DFT results

amorphous SiO2 with a surface OH density of 4.1 nm⁻², reaction O-H* + SiH3Cl → O-SiH3* + HCl (first ligand exchange), in-plane supercell area of 1.45 nm²
functional: r²SCAN+rVV10
remark: one patch of a glass that a learned potential made; so low a frequency is only rough
lower bound on the magnitude of the unstable-mode frequency at the transition state: 116 cm-1